First-principles data

a-InGaZnO4, O atom (bonded to 1 In, 2 Ga and 1 Zn; 2.63 Å from the defect) at an O vacancy (charge 0; the missing O was bonded to 2 In and 1 Ga; nearest metals In at 1.4 Å, Ga at 1.7 Å, In at 2.2 Å, Ga at 3.7 Å and Ga at 3.7 Å)
functional: HSE06 on r2SCAN geometries
remark: such values missed their lab check; a learned potential made the glass
quadrupole coupling C_Q of ¹⁷O: -4.29 MHz

amorphous Ga-Zn oxide (Ga:Zn = 1:1), O atom (bonded to 3 Ga; 2.50 Å from the defect) at an O vacancy holding one H (charge -1; as H on metal; the missing O was bonded to 3 Ga; nearest metals Ga at 1.8 Å, Ga at 1.9 Å, Ga at 2.3 Å, Zn at 3.1 Å and Zn at 3.2 Å)
functional: r2SCAN meta-GGA
remark: such values missed their lab check; a learned potential made the glass; metals trap two of the electrons, and in HSE06 such forms are almost never as stable as charge +1
quadrupole coupling C_Q of ¹⁷O: 5.19 MHz
field-gradient asymmetry η: 0.55

amorphous InGaZnO_x (In/Ga/Zn molar ratio 3/1/1), O atom (bonded to 1 In, 1 Ga and 2 Zn; 2.92 Å from the defect) at an O vacancy holding two H (charge +2; as one H on metal and a hydroxyl; the missing O was bonded to 3 In; nearest metals In at 1.8 Å, In at 2.5 Å, In at 2.7 Å, Zn at 3.3 Å and In at 3.5 Å)
functional: r2SCAN meta-GGA
remark: such values missed their lab check; a learned potential made the glass
quadrupole coupling C_Q of ¹⁷O: -3.18 MHz
field-gradient asymmetry η: 0.19

amorphous In-Ga-Zn oxide (In:Ga:Zn = 3:1:2), O atom (bonded to 2 In and 1 Zn at 1.89 to 2.11 Å), defect-free, quenched sample 1
functional: r2SCAN meta-GGA
remark: such values missed their lab check; a learned potential made the glass
quadrupole coupling C_Q of ¹⁷O: 3.38 MHz
field-gradient asymmetry η: 0.33